{"compound": "LiRu7N", "space_group": "Imm2, orthorhombic", "method": "r2SCAN meta-GGA", "average volume per atom [Å3/atom]": 13}
{"compound": "Ca2Cu3Zn8Al6", "space_group": "P-1", "system": "(111) surface", "method": "r2SCAN meta-GGA", "E_surf [J m-2]": 1.1}
{"compound": "LiVMoN3", "space_group": "P63mc", "method": "r2SCAN meta-GGA", "remark": "the magnetic order is undecided", "highest magnetic moment on any atom [Bohr magnetons]": 0.25, "μ_0M_s [T]": 0.00, "Fermi-level spin polarization magnitude [%]": 0.00, "energy by which FM order is favored over the best competing order [meV per magnetic atom]": -2}
{"compound": "NaNbO3", "space_group": "Cmc21", "method": "r2SCANh", "magnetization M [Bohr magnetons per atom]": 0.0}
{"compound": "LiLuNi2Zn2", "space_group": "Cmmm, orthorhombic", "method": "r2SCAN meta-GGA", "calculated band-gap energy [eV]": 0.0}
{"compound": "As2TeSe2", "space_group": "R-3m", "method": "HSE06+D3", "formation enthalpy [eV per atom]": 0.0}
{"compound": "CsTaW2N6", "space_group": "I41/a, tetragonal", "method": "r2SCAN meta-GGA", "theoretical density [g/cm^3]": 5.90, "E_compound − E_competing phases [meV atom⁻¹]": 41, "cohesive energy (E_coh) [eV per atom]": 6.03}
{"compound": "Ag3Sn2Ge3As6", "space_group": "I-43m, cubic", "method": "HSE06 hybrid DFT", "calculated band-gap energy [eV]": 0.5}
{"compound": "Sn3As2", "space_group": "R-3m, rhombohedral", "method": "r2SCAN meta-GGA", "minimum over directions of the r2SCAN phonon-limited resistivity ρ at 300 K [μΩ-cm]": 22.22, "r2SCAN electrical resistivity anisotropy ratio (max/min)": 1.32, "phonon contribution to the resistivity at 77 K (Ziman formula, r2SCAN meta-GGA) [μΩ-cm]": 5.37, "temperature coefficient of the phonon-limited resistivity at 300 K in r2SCAN [% per K]": 0.346, "Drude relaxation time at 300 K (r2SCAN) [fs]": 7.3, "unscreened plasma frequency ωp from the r²SCAN functional [eV]": 5.04}
{"compound": "Ga2Ti2TaNbO12 (100) surface", "space_group": "Cmm2, orthorhombic", "method": "r2SCAN+rVV10", "E_surf [J m-2]": 1.3}
{"compound": "Co7ZnB4", "space_group": "Cmmm, orthorhombic", "method": "r2SCAN+DMFT at 600 K with a fixed double counting", "relative change in resistivity for a tenfold reduction in the assumed scattering rate [%]": 43, "paramagnetic DMFT electronic thermal conductivity at 600 K [W/(m·K)]": 16.7}
{"compound": "Nb5MoB12", "space_group": "R-3m, rhombohedral", "method": "r2SCAN meta-GGA", "calculated band-gap energy [eV]": 0.0}
{"compound": "CuGeO3", "space_group": "Pmma", "system": "temperature: 300", "method": "Boltzmann equation in PET-MAD, on a structure that the potential relaxed and DFT didn't", "coherence fraction κC/κL at 300 K (MLIP, BTE) [%]": 1.81, "Γ_4ph/Γ_total of heat-carrying modes (300 K, BTE, ML potential) [%]": 9.7, "phonon mean free path at 50% cumulative lattice thermal conductivity at 300 K (BTE, machine-learning potential) [nm]": 19.9, "300 K lattice thermal conductivity (LTC) along a from the Peierls–Boltzmann equation using a machine-learned potential [W/(m·K)]": 6.09, "κL along b at 300 K (BTE, MLIP) [W/(m·K)]": 21.86, "κph ∥ c (300 K, BTE, ML potential) [W/(m·K)]": 2.04}
{"compound": "InPo", "space_group": "Pm-3m, cubic", "method": "r2SCAN+rVV10", "formation enthalpy [eV per atom]": 0.0}
{"compound": "ScSbO4", "space_group": "I41md", "method": "r2SCAN meta-GGA", "magnetization M [Bohr magnetons per atom]": 0.0}
{"compound": "B1 strontium monotelluride (100) surface", "method": "r2SCAN+rVV10", "E_surf [J m-2]": 0.4}
{"compound": "Ba4PtBi2", "space_group": "I-42d", "system": "(211) surface", "method": "r2SCAN+rVV10", "remark": "perhaps lowered by a distortion", "E_surf [J m-2]": 0.6}
{"compound": "NiSn(BO3)2", "space_group": "R-3, rhombohedral", "system": "temperature: 300", "method": "r2SCAN+U", "Γ_4ph/Γ_total of heat-carrying phonons at 300 K (r2SCAN+U, BTE) [%]": 3.0, "r2SCAN+U BTE phonon MFP at 50% thermal conductivity accumulation at 300 K [nm]": 64.1}
{"compound": "alpha-MnS", "space_group": "Fm-3m", "expt.": "refractive index 2.807 (α, single crystal, at 600 nm, from optical transmission)", "method": "HSE06, on the structure from r2SCAN+rVV10, of the electrons alone, at long wavelengths", "refractive index anisotropy (Δn)": 0.000, "refractive index": 2.663}
{"compound": "Co6Al5Ge", "space_group": "Cmmm", "method": "r2SCAN+DMFT at 600 K with a fixed double counting, paramagnetic, from the conductivity under 0.5 eV", "plasma energy from the DMFT conductivity integrated up to 0.5 eV [eV]": 4.18}
{"compound": "CsBaYWO6", "space_group": "F-43m", "method": "HSE06 hybrid DFT", "calculated band-gap energy [eV]": 3.9}
{"compound": "Hg3As2S6", "space_group": "P-3", "method": "r2SCAN+rVV10", "modulus of elasticity in shear [GPa]": 9, "elastic modulus [GPa]": 22}
{"compound": "WO3", "space_group": "I-42d", "system": "(310) surface", "method": "r2SCAN+U", "E_surf [J m-2]": 0.6}
{"compound": "ordered Hf0.3Ti0.7O2", "space_group": "P2/c, monoclinic", "method": "HSE06 hybrid DFT", "static dielectric constant ε0": 60}